CaBe2Ge2-type Pd2SrSb2 / r2SCAN meta-GGA / computed energy band gap 0.00 eV [experimental value: band gap = 0 eV (CaBe2Ge2 type, a metal, no gap)]
CuSmTeS (Pbca) / HSE06 hybrid DFT (remark: 4f levels left out) / computed energy band gap 0.70 eV
Ta3S8Br6 (P-1) / r2SCAN+rVV10 / computed energy band gap 0.08 eV
HfRuIrGa (F-43m) / HSE06 hybrid DFT / computed energy band gap 0.15 eV
Cu2DyGdO4 (P-3m1) / HSE06 hybrid DFT (remark: 4f levels left out) / computed energy band gap 3.92 eV
Pd4NbMg (C2/m) / r2SCAN meta-GGA / computed energy band gap 0.00 eV
SnVHf (P4/nmm) / r2SCAN meta-GGA / computed energy band gap 0.00 eV
AcCu3Tl2F12 (R-3m) / HSE06 hybrid DFT / computed energy band gap 0.00 eV